Calculated properties

We ran CCSD(T)//ωB97X-D3(BJ) on gaseous ZnMe2(NH3) (name: amminedimethylzinc) (remark: not checked against measurements) and found that its vertical ionization energy is 8.67 eV and its adiabatic ionization energy is 7.76 eV.
We ran PBE0-D3(BJ)//ωB97X-D3(BJ) on gaseous NbF2Cl2 (name: dichlorodifluoroniobium) (remark: not checked against measurements) and found that its vertical ionization energy is 8.44 eV, its adiabatic ionization energy is 8.03 eV and its vertical electron affinity is 1.30 eV.
When gaseous iPr (name: isopropyl radical) is calculated with CCSD(T)//ωB97X-D3(BJ) (remark: not checked against measurements), the vertical ionization energy is 7.73 eV.
When gaseous AlBr3(C2H4) (name: tribromo(ethylene)aluminium) is calculated with ωB97M-V//ωB97X-D3(BJ) (remark: not checked against measurements), the vertical ionization energy is 10.31 eV, the adiabatic ionization energy is 9.64 eV, the vertical electron affinity is 0.15 eV, the adiabatic electron affinity is 1.94 eV and the anion vertical detachment energy is 3.21 eV.
When gaseous NiCl2(C2H4) (name: dichloro(ethylene)nickel) is calculated with r2SCAN-D4//ωB97X-D3(BJ) (remark: not checked against measurements), the vertical ionization energy is 9.49 eV, the adiabatic ionization energy (the cation is rearranged) is 8.98 eV, the vertical electron affinity is 2.41 eV, the adiabatic electron affinity is 2.85 eV and the anion vertical detachment energy is 3.06 eV.
We ran ωB97M-V//ωB97X-D3(BJ) on gaseous IrO2 (name: iridium dioxide) (remark: not checked against measurements; unsure, as CCSD(T) disagrees) and found that its vertical ionization energy is 11.00 eV.
When gaseous Ba(OH)2 (name: dihydroxobarium) is calculated with r2SCAN-D4//ωB97X-D3(BJ) (remark: not checked against measurements), the vertical ionization energy is 8.37 eV, the adiabatic ionization energy is 7.75 eV, the vertical electron affinity is 0.25 eV, the adiabatic electron affinity is 0.32 eV and the anion vertical detachment energy is 0.35 eV.
We ran ωB97M-V//ωB97X-D3(BJ) on gaseous SbHCl (name: chlorohydridoantimony) (remark: not checked against measurements) and found that its vertical ionization energy is 8.53 eV, its adiabatic ionization energy is 8.47 eV, its vertical electron affinity is 1.50 eV, its adiabatic electron affinity is 1.64 eV and its anion vertical detachment energy is 1.71 eV.
When gaseous MoO2Cl(NEt2) (name: chloro(diethylamido)dioxomolybdenum) is calculated with PBE0-D3(BJ)//ωB97X-D3(BJ) (remark: not checked against measurements), the vertical ionization energy is 9.22 eV, the vertical electron affinity is 0.65 eV, the adiabatic electron affinity is 1.61 eV and the anion vertical detachment energy is 2.58 eV.
When gaseous PhNMe2 (name: N,N-dimethylaniline) is calculated with PBE0-D3(BJ)//ωB97X-D3(BJ), the vertical ionization energy is 7.19 eV and the adiabatic ionization energy is 7.03 eV.
When gaseous TaCl5(NH3) (name: amminepentachlorotantalum) is calculated with r2SCAN-D4//ωB97X-D3(BJ) (remark: not checked against measurements), the vertical ionization energy is 9.91 eV, the adiabatic ionization energy is 9.57 eV, the vertical electron affinity is 1.75 eV, the adiabatic electron affinity is 2.04 eV and the anion vertical detachment energy is 2.28 eV.
We ran r2SCAN-D4//ωB97X-D3(BJ) on gaseous SiMeF (name: fluoro(methyl)silicon) (remark: not checked against measurements) and found that its vertical ionization energy is 8.83 eV, its adiabatic ionization energy is 8.53 eV, its vertical electron affinity is 0.47 eV and its anion vertical detachment energy is 0.69 eV.